Calculated properties

GGA-PBEsol predicts that BaCuSn3 [I4mm, #107] has a resistivity at 300 K of 17 μΩ cm.
GGA-PBEsol predicts that Y2Ir2In [Immm, #71] has a resistivity at 300 K of 47 μΩ cm.